At the r2SCAN+rVV10 level, a single pseudomorphic atomic layer of Ta on W(110) (remark: the added element's arrangement is assumed) shows a surface d-band centre of Ta, referenced to the Fermi energy of 1.08 eV.
According to r2SCAN+rVV10, Ta(110) under 1.5% of biaxial compression has a surface d-band centre of Ta, referenced to the Fermi energy of 1.24 eV.